First-principles data

Si_Ti at the Σ5 (210)[001] symmetrical tilt grain boundary in B1 TiN, 1 solute atom per 0.80 nm² by PBEsol (remark: not checked against measurements; the solute relaxes over 1 Å off that site) -> segregation energy at the most stable site, relative to a substitutional site in bulk TiN (negative = favorable segregation) -0.24 eV